Calculated properties

- pseudowollastonite-type BaGeO3 in #15, Co incorporated on the Ge sublattice (CoGe), site 8f at 0.12 0.46 0.25: r²SCAN with HSE06 band edges transition level above valence band (-1/-2) 4.92 eV, transition level below conduction band (-1/-2) 0.50 eV
- orthorhombic Ca3Ni2O7(100) surface in #36, O termination above Ca, from the bulk band edges: r2SCAN ionization potential 4.11 eV